[r2SCAN+rVV10] triclinic C10H16N4O7Zn (space group P-1): nearest neighbours (N–H) = 1.01 Å, nearest neighbours (H–C) = 1.08 Å, nearest neighbours (C–O) = 1.24 Å, nearest neighbours (C–C) = 1.39 Å, nearest neighbours (N–Zn) = 1.98 Å